monoclinic ZrO$_{2}$($\bar{1}$11) hydroxylated to 4.5 bridged OH groups/nm², surface Zr atom (bonded to 6 O and H; 1.3 Å below the adsorbate-free surface's top heavy atom) beside reacted B2H6 (rearranged), at a coverage of 0.75/nm²
functional: HSE06 ΔSCF on r2SCAN+rVV10 geometries
remark: its lab check passed, but had no case like this; other products may be lower; less sure for a transition metal in a compound
Zr 3d5/2 chemical shift referenced to the substrate's own Zr 3d5/2 line: 0.44 eV